Calculated properties

formula; symmetry; system; theory; remark; result
Al7PSb6; I-4m2; neutral Al vacancy (site 1 of 4), 28-atom cell; PBEsol; -; "average outward movement of the atoms coordinating the defect site -0.361 Å; maximum atomic displacement in the host lattice 0.410 Å"
ordered Ga₀.₇₅Al₀.₂₅As₀.₁₂₅Sb₀.₈₇₅; P3m1, no. 156; neutral Ga vacancy (VGa) (site 5 of 6), 48-atom supercell; HSE06; doubtful: a hybrid seldom loses a moment, so this one has probably kept a false state from its start; "theoretical energy gap between occupied and unoccupied states 0.000 eV; net spin magnetic moment per cell 0.000 μ_B; maximum atom-resolved spin moment 0.254 μ_B"
ordered Si₀.₅Ge₀.₃₇₅Sn₀.₁₂₅; Pmm2, no. 25; neutral Ge-on-Sn antisite defect (GeSn), relative to the pure elements, supercell of 32 atoms; optB86b-vdW; doubtful: it includes the strain energy of another functional's geometry; formation enthalpy -0.46 eV
YPtAg₂; I4/mmm, no. 139; (100) surface, film 4.0 angstroms in thickness; N12; doubtful: it includes the strain energy of another functional's geometry; surface energy γ 1.34 J/m^2
BaSr₂Pd₂; Cmc2₁, no. 36; -; r2SCAN+D3(BJ)-ATM; -; volume per atom 33.8 Å³/atom
Ti2Ir3Rh3; P-6m2; neutral Ti vacancy (site 1 of 2), 24-atom cell; r2SCAN+rVV10; -; electronic density of states near the Fermi level (within about 0.4 eV) 0.749 states/eV per atom
In₂GaPSb₂; P3m1, no. 156; neutral Sb vacancy (VSb) (next to 3 Ga and 1 In), relative to the pure elements, supercell of 24 atoms; r2SCAN+D3(BJ); -; formation enthalpy 3.01 eV
cubic perovskite strontium metasilicate; -; Er-on-Sr substitution (ErSr), 1-in-8 replacement; PBEsol; doubtful; "net spin magnetic moment per cell 2.387 μ_B; maximum atom-resolved spin moment 2.366 μ_B"
Ta₂WCo₉; -; (0001) thin film, approximately 12 Å thick, {111} in cubic notation, with iridium replacing the outermost cobalt; PBEsol; -; work function Φ 5.23 eV
Ca₂SiTe₄; Cmmm, no. 65; -; PET-OMat-S (machine-learned potential); -; E_f -0.80 eV atom⁻¹
ordered PbS₀.₂₅Se₀.₅Te₀.₂₅; R3m, no. 160; Sb-on-Pb substitution (SbPb) (next to 3 Se and 3 Te), 1-in-16 replacement; optB86b-vdW; doubtful: it includes the strain energy of another functional's geometry; ΔE_sub 1.27 eV
HfZr₂Fe₆Al₃; Immm, no. 71; -; MACE-MPA-0 (machine-learned potential); -; "Voigt–Reuss–Hill shear modulus 86.58 GPa; Hill Young's modulus E_H 215.9 GPa; highest phonon frequency at q = 0 for the cell used in the calculation 275.4 cm-1; formation energy referenced to the Fm3̄m phases of HfFe₂Al and ZrFe₂Al 0.352 meV/atom; ν (Hill average) 0.247; longitudinal acoustic velocity (polycrystalline average) 5.786 km s⁻¹"
Ca₃In₄Ge₂; P31m, no. 157; Pb-on-In substitution (PbIn) (12-fold site), 1-in-12 replacement; vdW-DF3-opt2; -; electronic density of states near the Fermi level (within about 0.4 eV) 0.382 states/eV per atom
lead hafnate; R3̄, no. 148; (112̄0) surface, film 11.3 angstroms in thickness; vdW-DF2; -; ionization energy 6.38 eV
V₄GaC₂; Cmcm, no. 63; In-on-Ga substitution (In_Ga), 1-in-6 replacement; optPBE-vdW; -; electronic density of states near the Fermi level (within about 0.4 eV) 0.669 states/eV per atom
YMoN₃; Ama2, no. 40; -; PBEsol; -; volume per atom 14.3 Å³/atom